crystal	symmetry	case	method	result	measured
In4P3As	R3m	-2% biaxial strain in the (0001) plane	PBEsol	length of lattice vector a 4.110 Å; c-axis lattice parameter 41.61 Å; density ρ 5.132 g/cm^3; mean nearest-neighbor separation 2.536 Å; min. As–1NN distance 2.575 Å; maximum first-shell bond length around arsenic 2.622 Å	-
As2In7P5	C2, monoclinic	C2 order with 48% unlike pairs	r²SCAN	length of lattice vector a 13.33 Å; length of lattice vector b 5.962 Å; c-axis lattice parameter 9.426 Å; density ρ 4.962 g/cm^3; mean nearest-neighbor separation 2.569 Å; conventional unit-cell parameter β 98.12 degrees	-
TlGaSeTe	Fmmm	+0.8% uniaxial strain along [100]	PBEsol	length of lattice vector a 6.651 Å; length of lattice vector b 11.36 Å; c-axis lattice parameter 11.69 Å; density ρ 7.228 g/cm^3; mean nearest-neighbor separation 2.724 Å; min. Se–1NN distance 2.459 Å	-
ordered Na0.5Li0.5Ta0.5Nb0.5O3	R3, rhombohedral	+0.75% biaxial strain in the (0001) plane	PBEsol	length of lattice vector a 5.384 Å; c-axis lattice parameter 13.71 Å; density ρ 5.788 g/cm^3; mean nearest-neighbor separation 1.977 Å; min. Li–1NN distance 2.188 Å; maximum first-shell bond length around lithium 2.276 Å	-
Al2RhRu	P4/mmm, tetragonal	-1% uniaxial strain along [110]	PBE	length of lattice vector a 2.990 Å; c-axis lattice parameter 6.019 Å; density ρ 7.961 g/cm^3; mean nearest-neighbor separation 2.574 Å; min. Rh–1NN distance 2.606 Å; maximum first-shell bond length around rhodium 2.627 Å	-
ordered Ta0.5Nb0.5Ru3	P4/mmm, tetragonal	-	r²SCAN	length of lattice vector a 3.883 Å; c-axis lattice parameter 7.723 Å; density ρ 12.55 g/cm^3; mean nearest-neighbor separation 2.738 Å; min. Ru–1NN distance 2.737 Å; maximum first-shell bond length around ruthenium 2.746 Å	-
CaMg3H8	Immm	-	PBEsol	length of lattice vector a 6.354 Å; length of lattice vector b 6.357 Å; c-axis lattice parameter 6.671 Å; density ρ 1.492 g/cm^3; mean nearest-neighbor separation 1.957 Å; min. H–1NN distance 1.901 Å	-
Al4PAs2Sb	Pm	-2.25% biaxial strain in the (010) plane	PBEsol	length of lattice vector a 6.506 Å; length of lattice vector b 4.123 Å; c-axis lattice parameter 6.870 Å; density ρ 3.698 g/cm^3; mean nearest-neighbor separation 2.418 Å; min. P–1NN distance 2.335 Å	-
pyrite-type GeO2	-	at 3 GPa	PBEsol	length of lattice vector a 4.693 Å; density ρ 6.724 g/cm^3; mean nearest-neighbor separation 1.918 Å; min. Ge–1NN distance 1.918 Å; maximum first-shell bond length around germanium 1.918 Å; volumetric change -1.128 %	GeO2 (tetragonal, P42/mnm) at ambient pressure: density 6.239 g/cm³ (298 K)
Co3FeMnNi3	R-3m, rhombohedral	+0.75% biaxial strain in the (0001) plane	PBEsol	length of lattice vector a 4.963 Å; c-axis lattice parameter 12.14 Å; density ρ 8.917 g/cm^3; mean nearest-neighbor separation 2.479 Å; min. Co–1NN distance 2.479 Å; maximum first-shell bond length around cobalt 2.482 Å	-
wurtzite InAs	P63mc	at 1 GPa	PBE	length of lattice vector a 4.339 Å; c-axis lattice parameter 7.130 Å; density ρ 5.421 g/cm^3; mean nearest-neighbor separation 2.660 Å; min. As–1NN distance 2.660 Å; maximum first-shell bond length around arsenic 2.669 Å	InAs (sphalerite, F-43m) at ambient pressure: density 5.66 g/cm³; InAs (wurtzite, P63mc) at ambient pressure: a = 4.274 Å
L12 In3Y	-	-	PBEsol	length of lattice vector a 4.566 Å; density ρ 7.559 g/cm^3; mean nearest-neighbor separation 3.229 Å	a = 4.594 Å (300 K, X-ray diffraction)